First-principles data

compound  space group  case  functional  remark  result
Ge₂SeTe  R3̄m  -  PET-OMat-S (machine-learned potential)  -  elastic constant C44 49.19 GPa; Poisson's ratio (Hill average) 0.245; longitudinal speed of sound in a polycrystal 4.009 km/s; transverse speed of sound in a polycrystal 2.329 km/s; elastic Debye temperature 263.5 K
MgSnO2  P4mm  -  SevenNet-0+D3(BJ) (machine-learned potential)  -  volume 16.1 Å³ per atom
O₄Sc₂Zn  R3m  -  PBE  -  mean electron effective mass 0.83 electron masses
HfO₆Pb₂Ti  I4/m  uniaxially strained by -3% along [100]  PBE  -  volume 13.1 Å³ per atom
Ga₃PSb₂  Imm2  -  LDA  -  formation energy -0.19 eV per atom
NiRuSi₂  Pmc2₁  -  PBEsol  without LO-TO splitting  highest zone-center phonon frequency 459 cm⁻¹
BGaSb₂  R3m  -  PBE+D3(BJ)  -  density of states within about 0.2 eV of the Fermi level 0.053 states/eV per atom
MoO₁₂W₃  Pmmm  uniaxially strained by +0.5% along [100]  PBE  -  volume 14.0 Å³ per atom
C₂NbSi  R3m  sheared by +2.25% between the [11̄00] and [112̄0] axes  PBE  -  density of states within about 0.2 eV of the Fermi level 0.467 states/eV per atom; mean Fermi velocity 3.315 10⁵ m/s; energy relative to the unstrained cell 2.475 meV/atom; shear stress 2.815 GPa
S₅Se₃W₄  Pm  +1% biaxial strain parallel to (001), zero out-of-plane strain  PBE+D3(BJ)  -  hole mass (harmonic mean over directions) 0.678 m_e; energy relative to the unstrained cell 2.963 meV/atom; mean in-plane stress, positive in tension 2.677 GPa
Cl₃Si  C2/m  sheared by +2.25% between the [010] and [100] axes  MACE-MPA-0+D3(BJ) (machine-learned potential)  -  energy relative to the unstrained cell 0.235 meV/atom; shear stress 0.105 GPa
BaO₆PbZr₂  P4/mmm  -  PBEsol  -  mean electron effective mass 0.91 electron masses